Task: estimate the HSE result for rhombohedral LiAc2TaO6 (R-3, no. 148).
Answer: computed Eg (direct) 5.88 eV

Task: estimate the HSE result for monoclinic CsCuAu2S2 (C2/m, no. 12).
Answer: computed Eg (direct) 2.52 eV

Q: What does HSE give for RbI7 (Pc)?
A: The computed Eg (direct) is 2.14 eV.

Q: What does HSE give for trigonal CaZn2P2 (P-3m1, no. 164)?
A: The computed Eg (direct) is 1.95 eV.